First-principles data

Within r²SCAN, Ti₅Co in P4/mmm, tetragonal (remark: without LO-TO splitting) is found to have a highest zone-center phonon of 298 cm⁻¹.
Li2GeSSe2 in Cmc21 was studied in PBEsol (remark: without LO-TO splitting), where its highest zone-center phonon equals 349 cm⁻¹.
GaInAsSb in P3m1 (+0.75% biaxial strain in the (11-20) plane) was studied in PBEsol (remark: without LO-TO splitting), where its highest zone-center phonon equals 245 cm⁻¹.
Lu2PdAg in P4/mmm was studied in MACE-MPA-0 (machine-learned potential) (remark: without LO-TO splitting), where its highest zone-center phonon equals 93 cm⁻¹.
ordered Rb₀.₅Li₀.₅NaSe₀.₅S₀.₅ in Imm2, orthorhombic was studied in r²SCAN (remark: without LO-TO splitting), where its highest zone-center phonon equals 355 cm⁻¹.
Within PBEsol, Cd₄SnTe₅ in Immm, orthorhombic (remark: without LO-TO splitting) is found to have a highest zone-center phonon of 129 cm⁻¹.
Within r²SCAN, ordered In₀.₅Ga₀.₂₅Al₀.₂₅Sb₀.₇₅As₀.₂₅ in P1, triclinic (biaxial ε∥ = -2%, (001) plane) (remark: without LO-TO splitting) is found to have a highest zone-center phonon of 338 cm⁻¹.
Within HSE06, BeHg₂Zn₂Se₅ in I-4m2, tetragonal (uniaxial [100] strain of -2.4%) (remark: without LO-TO splitting) is found to have a highest zone-center phonon of 489 cm⁻¹.
Sr₂Cr₃As₂O₂ in I-4m2, tetragonal (under an applied pressure of 8 GPa) was studied in PBEsol (remark: without LO-TO splitting), where its highest zone-center phonon equals 540 cm⁻¹.
Within PET-OMat-S (machine-learned potential), CuNi₂AuN in P4/mmm, tetragonal (remark: without LO-TO splitting) is found to have a highest zone-center phonon of 540 cm⁻¹.
Hf2Zr2C in P-3m1 was studied in PBEsol (remark: without LO-TO splitting), where its highest zone-center phonon equals 580 cm⁻¹.
Within r2SCAN+D3(BJ), Ba₂Zn₂O₂SeTe in P3m1, trigonal (remark: without LO-TO splitting) is found to have a highest zone-center phonon of 589 cm⁻¹.